Calculated properties

According to r²SCAN-D4//ωB97X-D3(BJ), the gas-phase dissociative ionization e⁻ + MoCl3I → MoCl2I⁺ + Cl + 2 e⁻ (remark: not checked against measurements) has a 0 K thermochemical threshold energy of 12.18 eV.

According to r²SCAN ΔSCF on r²SCAN+rVV10 geometries, an Al atom (bonded to 3 C, and to O of the surface) of intact adsorbed AlEt3 on (2×2)-O/Ru(0001) (0.25 ML, hcp hollow) (at a coverage of 0.99/nm²) (remark: not checked against measurements) has a core-level Al 2p3/2 binding-energy shift (relative to Al bonded to 3 C in gaseous AlEt3, after adding the adsorbate-free surface's work function) of -1.89 eV, an initial-state part of the Al 2p3/2 shift (relative to Al bonded to 3 C in gaseous AlEt3, after adding the adsorbate-free surface's work function) of 0.16 eV and a final-state (screening) part of the Al 2p3/2 shift (relative to Al bonded to 3 C in gaseous AlEt3, after adding the adsorbate-free surface's work function) of -2.05 eV.

At the rev-vdW-DF2 level, O substituting for one Nb atom at a depth of 3.3 Å in Si-terminated NbSi2(10-12) (O does not stay on-site when relaxed) (remark: this method missed its lab check on pure metals) shows a substitution energy ΔE_sub (O reservoir: H2O gas minus H2, Nb reservoir: solid Nb) of 3.58 eV and a seg. energy (ref. like site at depth 4.1 Å, negative favors this site) of -0.43 eV.

According to r²SCAN+rVV10, an O atom (in OH; bonded to H, and to Si of the surface; accepting an H bond from O, donating an H bond to O) of reacted H2O (split into OH (on Si) and H (on O)) on dehydrated amorphous SiO2 with strained, exposed Si sites and 1.4 free OH/nm² (at a coverage of 0.69/nm²) (remark: one small patch, and a learned potential made the glass; the surface is metastable, as it has a lower form; other products may be lower) has an internuclear distance of the oxygen-hydrogen bond of 0.97 Å, an adsorbate–substrate bond distance d(O–Si) of 1.63 Å, a H···acceptor distance of the hydrogen bond accepted from O of 1.81 Å, a donated H-bond length (H···O) of 2.24 Å and a vertical distance above the highest heavy atom of the adsorbate-free surface of 0.2 Å.

According to LAK on r²SCAN geometries, an In atom (bonded to 6 O; 2.60 Å from the defect) at interstitial H (charge +1; as a hydroxyl; nearest metals In at 2.6 Å, In at 2.6 Å, Zn at 2.7 Å, Zn at 2.8 Å and Zn at 3.0 Å) in amorphous In-Zn oxide (In:Zn = 2:1) (remark: such values missed their lab check, which had only other elements; a learned potential made the glass; includes a lasting rearrangement of the glass) has a ¹¹⁵In nuclear quadrupole coupling constant (C_Q) of 232 MHz.

According to PBE0-D3(BJ) on r²SCAN+rVV10 geometries, one Xe atom in Si4O5N2 with an amorphous structure (site of lowest insertion energy in one supercell, nearest atom of the unperturbed glass 3.16 Å from its center, tightest contact Xe–O 3.22 Å) (remark: not checked against measurements; a learned potential made the glass) has an incorporation energy relative to the isolated gas species (negative if bound) of -0.24 eV.

According to HSE06 on r²SCAN geometries, a Zn atom (neighbours O at 1.97, 1.98, 1.99 and 2.09 Å; nearest metal Zn at 2.89 Å; 4.09 Å from the defect) at interstitial H (charge 0; as H on metal; nearest metals Zn at 1.7 Å, Ga at 3.0 Å, Zn at 3.4 Å, In at 3.4 Å and In at 3.5 Å) in a-In–Ga–Zn–O with cation ratio In:Ga:Zn = 2:1:2 (remark: a learned potential made the glass; the structure isn't a minimum in HSE06; this form is never the stable one in HSE06) has a spin-up minus spin-down s-electron count in the atomic PAW sphere of 0.000 electrons, a n_p↑ − n_p↓ within the atomic PAW sphere of 0.000 electrons and an on-site d spin population (PAW sphere) of 0.002 electrons.

At the HSE06 level, a phosphorus atom occupying a hafnium lattice site (PHf) in monoclinic HfO2 (overall spin moment 1 μB when the defect charge is 0, 0 μB when it is -1) (remark: one charge is never the lowest (negative U); the host also self-traps holes; such values missed their lab check) shows a spectral width of the emission at T = 0 K (h⁺ capture, initial q = -1) of 0.56 eV.